| compound | system | functional | remark | result |
|---|---|---|---|---|
| a 2-atom Pd cluster on β-Si3N4(10-10) with 4.5 NH2 and 4.5 NH per nm² | lowest form found, unreacted with the surface | HSE06+D3(BJ)//r2SCAN+rVV10 | the same calculation in r2SCAN+rVV10 missed its lab check | E_b = (E_slab + n E_atom − E_cluster/slab)/n 1.73 eV |
| Pt_5 cluster supported on a MoTe2 monolayer | lowest-lying isomer found, unreacted with the support | rev-vdW-DF2 | the same calculation in r2SCAN+rVV10 missed its lab check; the program warned about an electronic state | E_b = (E_slab + n E_atom − E_cluster/slab)/n 4.09 eV |
| Sn 2-atom cluster on dimerized Si(100)-(2×1) carrying a single H on every dimer atom | lowest-lying isomer found, unreacted with the support | rev-vdW-DF2 | the same calculation in r2SCAN+rVV10 missed its lab check; rests on an intact structure that is metastable against reacting with the surface; the program warned about an electronic state; the flat form isn't level | E_b = (E_slab + n E_atom − E_cluster/slab)/n 1.96 eV |
| Nb_3 on bare wz-ZnO(10-10) | lowest-lying isomer found, unreacted with the support | DFT (PBEsol) | the same calculation in r2SCAN+rVV10 missed its lab check; rests on an intact structure that is metastable against reacting with the surface; the program warned about an electronic state | E_b = (E_slab + n E_atom − E_cluster/slab)/n 5.73 eV |
| 3-atom Nb cluster on the bare InP(110) surface | energetically lowest form found, including reactive binding to the surface | DFT (PBEsol) | the same calculation in r2SCAN+rVV10 missed its lab check; an atom lies within the surface; it reacts with the surface, and a lower structure may well be missing; the program warned about an electronic state | E_b = (E_slab + n E_atom − E_cluster/slab)/n 7.13 eV |
| Sn_4 cluster on the bare buckled-dimer Ge(100) surface in its p(2×2) cell | lowest-lying isomer found, unreacted with the support | DFT (PBEsol) | the same calculation in r2SCAN+rVV10 missed its lab check; the program warned about an electronic state; the flat form isn't level | E_b = (E_slab + n E_atom − E_cluster/slab)/n 3.69 eV |
| Co_4 adsorbed on Cl-covered α-cristobalite SiO2(101) (4.9 Cl/nm²) | lowest-lying isomer found, unreacted with the support | HSE06+D3(BJ)//r2SCAN+rVV10 | the same calculation in r2SCAN+rVV10 missed its lab check; may include a change of the surface itself; a lower flat form between the capping groups may have been missed; a much lower form may have been missed; rests on an intact structure that is metastable against reacting with the surface; the flat form may be barely stable, or a saddle | E_b = (E_slab + n E_atom − E_cluster/slab)/n 1.27 eV; ΔE of fission into supported clusters of size 2 and 2 1.28 eV |